Q: What does binary-encounter-Bethe (BEB) theory on Hartree-Fock orbitals with an ωB97M-V threshold give for gaseous Al(OiPr)3 (name: triisopropoxoaluminium) (remark: not checked against measurements)?
A: The total electron-impact ionization cross section Q_ion(10 eV) is 0.0172 Å², the total electron-impact ionization cross section Q_ion(12 eV) is 0.453 Å², the total electron-impact ionization cross section Q_ion(15 eV) is 2.42 Å², the total electron-impact ionization cross section Q_ion(20 eV) is 8.67 Å², the total electron-impact ionization cross section Q_ion(30 eV) is 18.7 Å² and the total electron-impact ionization cross section Q_ion(50 eV) is 27.7 Å².

Task: estimate the ωB97M-V//ωB97X-D3(BJ) result for the gas-phase ion-pair formation e⁻ + MgCl(NHtBu) → MgCl⁻ + NHtBu⁺ (rearranged) + e⁻ (remark: not checked against measurements).
Answer: thermodynamic threshold energy at 0 K 6.64 eV

Task: estimate the rev-vdW-DF2 on r²SCAN+rVV10 geometries result for one H2 molecule in hydrogenated amorphous silicon nitride (SiN:H) with 20% H (modelled as Si44N62H26) (remark: not checked against measurements; the glass is a bond-switching model).
Answer: median permeation barrier over 5 cells (highest point on the lowest-barrier path through the glass, relative to the free gas) 0.94 eV and energy barrier for diffusion along the easiest path through the glass (highest point minus lowest-energy site, median of 5 supercells) 0.90 eV

Q: What does r²SCAN give for flat, adsorbate-free fcc Cu(111) surface (in-plane cell area 89 Å²) (remark: not checked against measurements)?
A: The fraction of reflected electrons with conserved in-plane wavevector is 1 and the electron interband reflection coefficient is 0.00.

Q: What does BEEF-vdW on rev-vdW-DF2 geometries give for an ordered monolayer of the thiol C12H10S (R-SH → RS* + ½ H2, R = biphenyl-4-yl) on bare W(110) (remark: this kind of calculation missed its lab check)?
A: The most stable coverage by energy per molecule (among 3.54, 4.04 and 4.72) is 3.54 molecules/nm².

Q: What does PBEsol ΔSCF on r²SCAN+rVV10 geometries give for a Si atom (bonded to 2 Cl, and to N of the surface) of intact adsorbed SiCl2 on β-Si3N4(0001) slab terminated by 6.0 NH2 and 6.0 NH per square nanometer of surface (surface coverage 0.67 nm⁻²) (remark: its lab check passed, but had no case like this; at best metastable, as a reacted form is lower)?
A: The Si 2p3/2 XPS binding energy referred to the vacuum level of the surface before adsorption and calibrated to a single measured peak is 105.24 eV and the Si 2p3/2 BE shift from the substrate signal is 0.69 eV.

Q: What does LC-ωPBE-D3(BJ)/SMD//B3LYP-D4 give for the aqueous cleavage of the Ge-Ge bond of GeH3-GeH3 (a cluster model of germanium) by water (3 further explicit waters, in pure water, direct path with no adduct) (remark: this method missed its lab check; no saddle was found, so a constrained structure stands in for it)?
A: The ΔG(TS1) vs. separated reactants (Ge-O forms, Ge-Ge breaks, 25 °C) is 182.2 kJ/mol.

Q: What does r²SCAN+rVV10//rev-vdW-DF2 give for the reaction Al(CH2CHCH2)(C2H5)2* → Al(C2H5)2* + CH2CHCH2* on Al/Ni-terminated NiAl(110) (remark: the same calculation in rev-vdW-DF2 missed its lab check)?
A: The forward activation barrier from the adsorbed reactant is 0.17 eV and the apparent activation energy relative to the gas-phase reactant is -1.55 eV.

Task: estimate the rev-vdW-DF2 result for CH3O adsorbed on Ni-terminated δ-Ni2Si(100) (axes b < a < c) (remark: this method missed its lab check).
Answer: ΔE_form with CH4, H2O and H2 gases as the energy reference 0.33 eV

Task: estimate the DD-r²SCAN result for interstitial nitrogen in AlN (aluminium nitride) (lowest-energy configuration for each charge state) (remark: not checked against measurements).
Answer: lowest principal value of the force dipole tensor at defect charge q = 0 (positive when it dilates the crystal) 11.8 eV, middle principal value of the elastic dipole tensor Pij at q = 0 (positive = expands the crystal) 12.0 eV and P1 in the 0 charge state (elastic dipole principal values ordered P1 ≥ P2 ≥ P3, positive for dilatation of the crystal) 21.1 eV

Task: estimate the G0W0@r²SCAN + r²SCAN relaxation energies result for a carbon interstitial in AlAs (aluminium arsenide) (remark: a lower state may be missing; a charge may not be stable; not converged with the cell's size; not checked against measurements).
Answer: (-1/-2) level relative to the valence band maximum 1.92 eV

Q: What does r²SCAN-D4//ωB97X-D3(BJ) give for the gas-phase ion-pair formation e⁻ + Mo(CO)3(PF3) → Mo(CO)2(PF3)⁻ + CO⁺ + e⁻ (remark: not checked against measurements)?
A: The thermodynamic threshold energy at 0 K is 14.08 eV.

Task: estimate the r²SCAN+rVV10 result for layered hexagonal (held flat) ZnO (clamped to the wurtzite phase's (0001) plane at +1% biaxial strain) (remark: not checked against measurements).
Answer: relative energy (wurtzite film = 0) 197.8 meV per formula unit

Task: estimate the rev-vdW-DF2 result for the reaction IrCp(CO)2(g) + 1/2 CH3CH(CH3)OH(g) → Ir(s) + CpH(g) + 1/2 CH3C(CH2)OH(g) + 2 CO(g) (remark: this method missed its lab check, putting depositions too far uphill).
Answer: ΔE_rxn (electronic) 1.78 eV, Gibbs free energy of reaction at 200 °C and 1 bar partial pressure of each gas 0.22 eV, Gibbs free energy of reaction at 300 °C and 1 bar partial pressure of each gas -0.08 eV and Gibbs free energy of reaction at 400 °C and 1 bar partial pressure of each gas -0.36 eV

Q: What does RPBE//rev-vdW-DF2 give for MoO2I2 adsorbed on Mo(110) precovered with 23.2 B per nm² (1.12 nm² cell) (remark: the same calculation in rev-vdW-DF2 missed its lab check on clean surfaces; it may split as it lands; it binds differently on the clean surface)?
A: The coverage-induced change in adsorption energy from the clean surface (positive if weaker) is 3.57 eV.

Q: What does r²SCAN+rVV10 give for the reaction GeH3* → GeH2* + H* (decomposition of an adsorbed fragment; the group's H moves to a surface Ge atom that is bonded to its site, and its Ge atom bonds to a surface Ge atom that is bonded to its site) at neighbouring atoms of two dimers in one row (Ge-GeH3 and Ge-H) on clean Ge(001)-(2×1) apart from the reaction site (2.56 nm² surface cell) (remark: not checked against measurements; a state with two lone dangling bonds may have a lower, spin-polarized form)?
A: The reaction energy (ΔE_rxn) is -0.07 eV.

Q: What does PBEsol + Boltzmann transport with a constant mean free path give for tetragonal TlCu2S2 [I4/mmm, #139] (r2SCAN-optimized geometry) (remark: the same calculation in r2SCAN missed its lab check; so anisotropic that a polycrystal's value can lie far from the mean)?
A: The apparent carrier density 1/(e·abs(⟨RH⟩)) at 295 K is 1.63 ×10²² cm⁻³ and the Hall mobility at 295 K normalized to a 1 nm mean free path is 1.85 cm2/V·s.

Task: estimate the CCSD(T)//ωB97X-D3(BJ) result for the appearance of Ga⁺ from gas-phase GaBr under electron impact (co-products: Br + 2 e⁻) (remark: not checked against measurements).
Answer: thermodynamic threshold energy at 0 K 10.09 eV

Q: What does CCSD(T)//ωB97X-D3(BJ) give for the gas-phase dissociative ionization e⁻ + NO2 → NO⁺ + O + 2 e⁻ (remark: not checked against measurements)?
A: The thermodynamic threshold energy at 0 K is 12.22 eV.

Q: What does r²SCAN give for F at a vacancy trap on the Ni sublattice of cubic Ni3Si (trinickel silicide) [Pm-3m, #221] (F adjacent to 1 Si and 2 Ni, including the cost of creating the vacancy, HF as F source with H2 as by-product, elemental reservoir for the removed Ni) (remark: not checked against measurements)?
A: The E_sol (no ZPE) is 3.86 eV and the zero-point-corrected energy of solution ΔE_sol is 3.80 eV.

Q: What does r²SCAN with half a core hole give for an O atom (neighbours Zn at 1.84 Å (which has 4 O), Zn at 1.87 Å (4 O), In at 2.11 Å (5 O)) in low-density a-InGaZnO4 (ρ = 5.53 g/cm³) (defect-free, melt-quenched sample 3, broadened by 1 eV, energy scale aligned to the experimental peak of ZnO) (remark: not checked against measurements; a learned potential made the glass)?
A: The O K-edge absorption cross section at the 1st of 5 peaks is 0.82 Mb, the X-ray absorption cross-section σ at the 2nd of 5 O K-edge peaks is 1.10 Mb, the oxygen K-edge X-ray absorption cross section at peak 3 of 5 is 0.88 Mb, the σ_peak (O K-edge, peak 4 of 5) is 0.51 Mb and the σ_peak (O K-edge, peak 5 of 5) is 0.52 Mb.

Q: What does r²SCAN-D4//PBE0-D3(BJ) give for the gas-phase reaction Bi(OtBu)3 → Bi(OH)(OtBu)2 + Me2C=CH2 (remark: not checked against measurements)?
A: The ΔH_298K for the reaction is 61.5 kJ/mol.

Q: What does PBE0-D3(BJ)//ωB97X-D3(BJ) give for the reaction FeCl2(CO)(g) + e⁻ → FeCl(CO)⁻(g) + Cl(g) (remark: not checked against measurements)?
A: The thermodynamic threshold energy at 0 K is 2.16 eV.

Q: What does HSE06-D3(BJ)//r²SCAN+rVV10 give for trimethylaluminium adsorbed on a full inhibitor layer of bis(dimethylamino)dimethylsilane (bound by SiMe2(NMe2)2 + H* → SiC4H12N* + C2H7N; 1.8 per nm²) on amorphous Al2O3 with 7.2 OH per nm² (1.11 nm² cell) (remark: not checked against measurements; one patch of a glass that a learned potential made; the slab has a lower form)?
A: The molecular E_ads, negative for exothermic adsorption is -1.69 eV.

Q: What does binary-encounter-Bethe (BEB) theory on Hartree-Fock orbitals with an ωB97M-V threshold give for gaseous BH3(NHMe2) (name: (dimethylamine)trihydridoboron) (remark: not checked against measurements)?
A: The total electron-impact ionization cross section Q_ion(12 eV) is 0.514 Å², the total electron-impact ionization cross section Q_ion(15 eV) is 1.56 Å², the total electron-impact ionization cross section Q_ion(20 eV) is 3.91 Å², the total electron-impact ionization cross section Q_ion(30 eV) is 7.59 Å², the total electron-impact ionization cross section Q_ion(50 eV) is 10.6 Å² and the total electron-impact ionization cross section Q_ion(70 eV) is 11.2 Å².

Q: What does r²SCAN ΔSCF give for an In atom (with a share of the trapped electrons; neighbours O at 2.23, 2.43, 2.44 and 2.44 Å; nearest metal Ga at 3.04 Å; 2.01 Å from the defect) at an O vacancy holding one H (charge -1; as H on metal; the missing O was bonded to 1 In and 2 Ga; nearest metals Ga at 1.9 Å, In at 2.0 Å, Ga at 2.4 Å, Ga at 3.4 Å and Ga at 3.6 Å) in amorphous ternary oxide containing indium and gallium in a mole ratio of 1 to 5 (remark: not checked against measurements; a learned potential made the glass; metals trap two of the electrons, and in HSE06 such forms are almost never as stable as charge +1; without the cell's charged background, about 0.2 eV higher per unit of positive charge)?
A: The In 3d BE shift vs. mean In BE of the defect-free film is -0.62 eV.

Q: What does RPBE give for NH2 on clean Ta-terminated θ-TaN(0001) (coverage 1.12 per nm², reacted: split into NH (on Ta) and H (on Ta), 1 N-H bond opened) (remark: the same calculation in r2SCAN+rVV10 missed its lab check; the surface is metastable, as it has a lower form; other products may be lower)?
A: The reaction energy for chemisorption from the gas, with reaction at the surface (negative = exothermic) is -5.64 eV.

Q: What does ωB97M-V/SMD//B3LYP-D4 give for the aqueous cleavage of the Sn-O bond of Sn(OH)3-OZn(OH)(H2O)2 (a cluster model of an oxide of In, Ga, Zn or Sn, such as IGZO or ITO) by water (neat H₂O, hydrolytic route, 3 added explicit H₂O) (remark: this method missed its lab check; the change with temperature is unreliable; the metal has fewer neighbors than in many solids, so may react far more easily than its film; the metal may hold too few waters; ωB97M-V's barriers on metals are below measured ones; forms with a further bridge, which can be much lower, were left out)?
A: The Gibbs free energy barrier at 80 °C (largest rise from the reactants or any preceding minimum) is 56.0 kJ/mol, the base-10 logarithm of the per-bond Eyring rate (s⁻¹) in neat water at 80 °C is 4.6, the Gibbs free energy barrier at 160 °C (largest rise from the reactants or any preceding minimum) is 58.3 kJ/mol and the base-10 logarithm of the per-bond Eyring rate (s⁻¹) in neat water at 160 °C is 5.9.

Task: estimate the ωB97X-D3(BJ) result for gaseous Ir(OAc)3⁻ (doublet, anion of: tris(acetato)iridium).
Answer: Hirshfeld charge of the iridium atom 0.28 e, least positive Hirshfeld charge on one acetato ligand -0.47 e, most positive Hirshfeld charge on one acetato ligand -0.33 e, spin population (Hirshfeld) of the iridium atom 0.90, lowest Hirshfeld spin population on one acetato ligand 0.01 and highest Hirshfeld spin population on one acetato ligand 0.04

Task: estimate the transition-state theory on r²SCAN+rVV10 result for the reaction HfCl4 → HfCl3* + Cl* at a full inhibitor layer of ethanethiol (bound by EtSH + OH* → C2H5S* + H2O; 3.3 per nm²) on amorphous HfO2 surface bearing 6.7 OH groups per nm² (10 Pa gas pressure, 1.19 nm² cell) (remark: not checked against measurements; from a constrained structure, not a true saddle; one patch of a glass that a learned potential made; the top may be a constrained point on the way into the layer; with estimated vibrations).
Answer: base-10 logarithm of the Arrhenius A factor for reaction from the adsorbed precursor state in s⁻¹ at 250 °C 13.1 and decadic logarithm of the rate coefficient in s⁻¹ for reaction out of the adsorbed state at 250 °C 2.1

Task: estimate the optB86b-vdW on r²SCAN geometries result for Mo impurity in cubic HfN (hafnium(III) nitride) [Fm-3m, #225] (rich limits from the elemental reference phases or the onset of spontaneous vacancy formation, neglecting secondary compound phases) (remark: not checked against measurements).
Answer: Q_int (equilibrium, Hf-rich, from the most stable site) 9.48 eV and Q_int (equilibrium, N-rich, from the most stable site) 11.14 eV

Q: What does r²SCAN+rVV10 give for polar Pca2₁ ZrO2 containing Gd on 6.25% of cation sites together with compensating O-site vacancies on 1.56% of O sites (lattice-matched to the polar phase's (001) plane under -1% biaxial strain, own minimum-energy orientation, cation disorder from a single Zr30Gd2O63 SQS)?
A: The volume per cation site is 33.94 Å^3 and the mean biaxial stress (tension positive) is -4.5 GPa.